the reaction CH3C(CH2)NC(CH2)NC(CH3)CH3* → CH3C(CH2)NC(CH2)NC(CH2)CH3* + H* on Al/Cu-terminated η2-CuAl(001) (axes b < c < a) by r²SCAN+rVV10//rev-vdW-DF2 (remark: not checked against measurements) -> reaction energy (each species adsorbed separately) 0.12 eV
amorphous indium gallium zinc oxide with an atomic ratio of In:Ga:Zn = 5:1:3, In atom (bonded to 5 O; 3.52 Å from the defect) at an O vacancy (charge 0; the missing O was bonded to 2 In and 2 Zn; nearest metals Zn at 1.5 Å, In at 1.9 Å, In at 2.0 Å, Zn at 2.9 Å and Zn at 3.5 Å) by r²SCAN (remark: such values missed their lab check, which had only other elements; a learned potential made the glass; the structure isn't a minimum in HSE06; the sign means little, as η is near 1) -> quadrupole coupling C_Q of ¹¹⁵In -147 MHz, field-gradient asymmetry η 0.97
alpha-aluminium oxide (R-3c), complex of Ca substituting for Al and Hf substituting for Al, charge -1, spin 1/2, about C3 symmetry, nucleus: Al with 6 O at 1.84 to 2.01 Å, 3.52 Å from the atom with the most spin, mean of 3 alike by HSE06 (remark: the isotropic part lacks core polarization) -> isotropic ²⁷Al hyperfine coupling a 2.63 MHz, axial ²⁷Al hyperfine coupling b (A∥ = a + 2b) 0.58 MHz
A-type lanthanum(III) oxide, Co substituting for La, charge 0, spin 2, about Cs symmetry, nucleus: O with 1 Co at 1.95 Å and 3 La at 2.48 to 2.53 Å, 1.95 Å from the atom with the most spin by HSE06 -> isotropic ¹⁷O hyperfine coupling a -11.2 MHz, axial ¹⁷O hyperfine coupling b (A∥ = a + 2b) 3.13 MHz, quadrupole coupling eQVzz/h of ¹⁷O -2.73 MHz, field-gradient asymmetry η 0.37, net spin on the atom (in its Voronoi cell) 0.143 electrons, net s spin on the atom (in its PAW sphere) 0.006 electrons
the reaction Ru(chd)(CO)* → Ru(chd)* + CO* on Ru(0001), chd: 1,3-cyclohexadiene by harmonic transition-state theory on rev-vdW-DF2 (remark: this method missed its lab check on barriers; an adsorbate's ring lies on the surface, and has nearly left its metal) -> log10 of the forward rate constant in s⁻¹ (200 °C) 7.9, log10 of the forward rate constant in s⁻¹ (300 °C) 9.0, log10 of the forward rate constant in s⁻¹ (400 °C) 9.7
AlOs (Pm-3m), Fe diffusion via vacancies, substituting for Al, as a complex with a vacant Al site by r²SCAN -> Bader charge of Fe (at the transition state) 0.71 e, magnetic moment of Fe (at the transition state) 3.27 μB, relaxation volume (at the transition state) 1.2 Å³, shortest Fe-Os distance (at the transition state) 2.37 Å
non-crystalline Si2N2O with functional groups at areal densities of 1.7 nm⁻² (NH2), 3.4 nm⁻² (OH) and 3.4 nm⁻² (NH), etch step (*N)(*O)2Si(NH2) + HF(g) + HF(g) → (*N)(*O)2SiF + HF(g) + NH3(g) (HF replacing NH2, with a second HF as the proton's relay), reacting Si: initial d(Si-O) = 1.63, 1.64 Å, d(Si-N) = 1.71, 1.72 Å, 1.71 Å bond broken, 1.18 nm² supercell by r²SCAN+rVV10 (remark: its edge-sharing tetrahedra may be unusually reactive; one patch of a glass that a learned potential made; one site of one small amorphous model; the surface is metastable, as it has a lower form) -> length of the new Si-F bond in the product 1.59 Å
amorphous In-Ga-Zn oxide (In:Ga:Zn = 2:1:3), Ga atom (bonded to 4 O at 1.82 to 1.89 Å), defect-free, quenched sample 4 by LAK on r²SCAN geometries (remark: such values missed their lab check; a learned potential made the glass) -> quadrupole coupling C_Q of ⁷¹Ga 18.3 MHz
3C-carborundum, complex of B substituting for C and B substituting for Si, 3C polytype, charge +1, spin 1/2, about Cs symmetry, nucleus: C with 4 Si at 1.88 to 1.89 Å, 6.16 Å from the atom with the most spin, mean of 2 alike by HSE06 (remark: probably depends on the cell's size) -> principal ¹³C hyperfine value (smallest in size) 0.25 MHz, principal ¹³C hyperfine value (middle in size) 0.27 MHz, principal ¹³C hyperfine value (largest in size) 7.49 MHz, core-polarization part of the isotropic ¹³C hyperfine coupling -2.69 MHz
SiO2 on Si0.5Ge0.5(001) coherently strained to Si, Si dangling bond (backed by two Si and one Ge, a centre of the Pb family) near the interface, 0.9 Å into the Si0.5Ge0.5 from interface 1, total charge 0, reaction: Si-H + HF → Si-F + H2 by HISS + transition-state theory with a kT/h prefactor (remark: one path at one site in one model; the products have a lower arrangement; not checked against measurements) -> log10 of the zero-point-corrected reverse rate per second (at 125 °C) -13.7, log10 of the zero-point-corrected reverse rate per second (at 400 °C) -2.6
reaction SiH3CH3* → CH3* + SiH3* on Si-terminated IrSi(011) (axes b < a < c) precovered with 7.6 Si per nm², cell cross-section 1.57 nm^2 by r²SCAN+rVV10//rev-vdW-DF2 (remark: the same calculation in rev-vdW-DF2 missed its lab check on clean surfaces' barriers; the surface itself rearranges; it binds differently on the clean surface) -> energy of the transition state less that on the clean surface, both relative to the gas 0.05 eV
As DB (backed by 2 Ga) near the Al2O3/GaAs(001) interface (As-terminated GaAs), 0.7 Å into the GaAs from interface 1, the upper As-terminated (001) face of GaAs against Al2O3, total charge 0, reaction: among the atoms of As-H + HF, a step that breaks As-H and F-H and forms As-As and H-H by HSE06 (remark: one path at one site in one model; the start was held apart, and is no minimum; not checked against measurements) -> reaction energy (final less initial state) -1.35 eV
gaseous Si(CH2Ph)Cl3, name: (benzyl)trichlorosilane by G0W0@ωB97X-D3(BJ)//ωB97X-D3(BJ) -> binding energy of occupied level 1 (counted from the highest, with levels of like energy grouped) 9.0 eV, binding energy of occupied level 2 (counted from the highest, with levels of like energy grouped) 9.3 eV, binding energy of occupied level 3 (counted from the highest, with levels of like energy grouped) 11.7 eV, binding energy of occupied level 4 (counted from the highest, with levels of like energy grouped) 11.7 eV, binding energy of occupied level 5 (counted from the highest, with levels of like energy grouped) 12.0 eV, binding energy of occupied level 6 (counted from the highest, with levels of like energy grouped) 12.4 eV
α-quartz germanium oxide (P3_121), Y substituting for Ge, charge 0, spin 1/2, about C1 symmetry, nucleus: Ge with 4 O at 1.70 to 1.77 Å, 4.03 Å from the atom with the most spin by HSE06 (remark: a lower, rearranged state exists; the isotropic part lacks core polarization) -> isotropic ⁷³Ge hyperfine coupling a 1.31 MHz, axial ⁷³Ge hyperfine coupling b (A∥ = a + 2b) -0.07 MHz
Mn-decorated Σ3(112)/[1-10] STGB in fcc-Ir, Ir-site substitution, solute areal density 5.52 nm⁻² by LDA + Landauer transport (remark: the same calculation in r2SCAN missed its lab check on pure metals' clean boundaries; what a magnetic solute adds depends strongly on the functional; may not be converged) -> specific resistance added to the clean boundary's 0.143 fΩ m², specific resistance 0.700 fΩ m², mean electron reflection probability 58.5 %, Landauer conductance per area 0.8369 ×10¹⁵ S/m²
Si(001) with an overlayer of Si4O5N2, Si atom (bonded to 3 O at 1.62 to 1.68 Å and 1 N at 1.75 Å; 4.4 Å from the defect's centre; 2.8 Å into the amorphous Si4O5N2 from the other interface) at interstitial H (charge +1; 4.9 Å into the amorphous Si4O5N2 from the interface) in a stack by HSE06 ΔSCF (remark: atoms' shifts narrowly missed their lab check; one small model of the interface; the frozen core made Si's shifts 12% too large in test molecules) -> core-level Si 2p binding-energy shift (relative to the same atom without the defect) 0.43 eV